First-principles data

compound & system & theory & remark & result \\
\hline
bare W(100) & one impact of a neutral 15 eV He atom, incident along the normal, on a line that passes 1.87 Å from W at the top and 1.94 Å from W at the top, slab at 0 K, depths below the host's highest atom, negative above it & r²SCAN molecular dynamics & one trajectory, not a mean & instantaneous separation r between the projectile and its nearest neighbour at 0.5 fs 3.51 angstrom; instantaneous separation r between the projectile and its nearest neighbour at 2.9 fs 2.98 angstrom; instantaneous separation r between the projectile and its nearest neighbour at 5.4 fs 2.51 angstrom; instantaneous separation r between the projectile and its nearest neighbour at 7.9 fs 2.13 angstrom; instantaneous separation r between the projectile and its nearest neighbour at 10.6 fs 1.90 angstrom; instantaneous separation r between the projectile and its nearest neighbour at 13.6 fs 1.29 angstrom \\
clean Pt(111) & one impact of a neutral 6.8 eV Xe atom, 30° off-normal incidence, aimed along a line 1.24 Å from one top-layer Pt atom and 1.32 Å from another, substrate temperature 0 K, depths relative to the highest substrate atom, negative above it & r²SCAN molecular dynamics & one trajectory, not a mean & instantaneous separation r between the projectile and its nearest neighbour at 122.3 fs 2.70 angstrom; instantaneous separation r between the projectile and its nearest neighbour at 152.3 fs 2.76 angstrom; instantaneous separation r between the projectile and its nearest neighbour at 210.4 fs 3.20 angstrom; instantaneous separation r between the projectile and its nearest neighbour at 239.1 fs 3.59 angstrom; instantaneous separation r between the projectile and its nearest neighbour at 267.8 fs 4.02 angstrom; instantaneous separation r between the projectile and its nearest neighbour at 325.5 fs 4.61 angstrom \\
MoS$_{2}$ in the monolayer limit & one impact of a neutral 25 eV He atom, incident along the normal, aimed at a point 0.1 Å from the highest Mo atom, on a line that passes 1.77 Å from S at the top and 1.80 Å from S at the top, slab at 0 K, depths below the host's highest atom, negative above it & r²SCAN molecular dynamics & one trajectory, not a mean & instantaneous separation r between the projectile and its nearest neighbour at 0.4 fs 2.96 angstrom; instantaneous separation r between the projectile and its nearest neighbour at 2.3 fs 2.47 angstrom; instantaneous separation r between the projectile and its nearest neighbour at 4.2 fs 2.07 angstrom; instantaneous separation r between the projectile and its nearest neighbour at 6.1 fs 1.83 angstrom; instantaneous separation r between the projectile and its nearest neighbour at 8.3 fs 1.35 angstrom; instantaneous separation r between the projectile and its nearest neighbour at 10.2 fs 0.99 angstrom \\
initially bare Si(100), with buckled dimers (p(2×2)), after adding 10.2 Cl per nm² & one impact of a neutral 25 eV Ar atom, incident along the normal, on a line that passes 1.95 Å from Cl 1.1 Å below the top and 1.75 Å from Si 4.3 Å below the top, slab at 0 K, depths below the host's highest atom, negative above it & r²SCAN molecular dynamics & one trajectory, not a mean & instantaneous separation r between the projectile and its nearest neighbour at 1.2 fs 3.70 angstrom; instantaneous separation r between the projectile and its nearest neighbour at 7.1 fs 3.17 angstrom; instantaneous separation r between the projectile and its nearest neighbour at 13 fs 2.69 angstrom; instantaneous separation r between the projectile and its nearest neighbour at 19.1 fs 2.32 angstrom; instantaneous separation r between the projectile and its nearest neighbour at 25.5 fs 2.15 angstrom; instantaneous separation r between the projectile and its nearest neighbour at 32.4 fs 2.28 angstrom \\
fluorinated m-HfO$_{2}$($\bar{1}$11) (18.3 F/nm²) & one impact of a neutral 5 eV F atom, θ = 0° from the surface normal, impact parameter b = 1.14 Å (F, height 1.0 Å) and 1.30 Å (Hf, depth 0.5 Å), T$_{slab}$ = 0 K, depth = 0 at the topmost host atom, negative above & r²SCAN molecular dynamics & one trajectory, not a mean & instantaneous separation r between the projectile and its nearest neighbour at 58.3 fs 1.75 angstrom; instantaneous separation r between the projectile and its nearest neighbour at 100.3 fs 2.05 angstrom; instantaneous separation r between the projectile and its nearest neighbour at 139.3 fs 1.82 angstrom; instantaneous separation r between the projectile and its nearest neighbour at 169.3 fs 2.20 angstrom; instantaneous separation r between the projectile and its nearest neighbour at 211.3 fs 2.09 angstrom \\